Simulation summary

Task: estimate the TASK result for a nanosheet of monoclinic Bi2Sb2STe5 (space group P2/m) (2L).
Answer: ionization potential (IP) 5.0 eV

Task: estimate the r²SCAN+D3(BJ) result for tetragonal Ga4NPAs2(100) (space group I-42m) (d_slab = 13.3 Å).
Answer: ionization potential (IP) 4.8 eV

Task: estimate the LDA result for a neutral S-on-Hf antisite in a sheet of Hf2TiS6 (36-atom cell) (remark: doubtful).
Answer: ionization potential (IP) 6.5 eV

Task: estimate the revTPSS result for tetragonal NaAlSe2(110) (space group I-42d) (d_slab = 9.4 Å).
Answer: ionization potential (IP) 5.6 eV

Q: What does r2SCAN give for the (11-20) surface of InBP2 (space group P3m1) (9.0 Å film)?
A: The ionization potential (IP) is 5.0 eV.

Task: estimate the HSE06 result for orthorhombic lanthanum yttrium oxide(100) (space group Pnma) (d_slab = 12.1 Å).
Answer: ionization potential (IP) 6.0 eV

Task: estimate the r2SCAN result for a (11-20)-oriented surface of hexagonal LaSF (lanthanum fluorosulfide) (space group P-6m2) (d_slab = 8.2 Å).
Answer: ionization potential (IP) 5.5 eV

Q: What does LDA give for tetragonal BaIn2Te4(100) (space group I422) (d_slab = 4.2 Å)?
A: The ionization potential (IP) is 5.6 eV.

Q: What does r2SCAN give for trigonal Ca2MgO3(11-20) (space group P-3m1) (d_slab = 8.1 Å)?
A: The ionization potential (IP) is 3.9 eV.

Q: What does r2SCAN give for orthorhombic MgPb2S3(100) (space group Immm) (d_slab = 7.9 Å)?
A: The ionization potential (IP) is 4.8 eV.

Q: What does PBEsol give for monoclinic ZnGePAs(010) (space group Cc) (d_slab = 11.8 Å)?
A: The ionization potential (IP) is 5.1 eV.

Task: estimate the HSE12s result for a nanosheet of orthorhombic Ga2Te5 (digallium pentatelluride) (space group Cmc2_1) (layer number N = 1).
Answer: ionization potential (IP) 5.3 eV